compound	space group	system	method	average DOS within approximately ±0.2 eV of the Fermi level [states/eV per atom]	largest local magnetic moment (spin contribution) [μ_B]
(110) Al1 Au1 Cu1 Mn1 surface	F-43m	6.5 Å thick	r2SCAN meta-GGA	0.380	4.171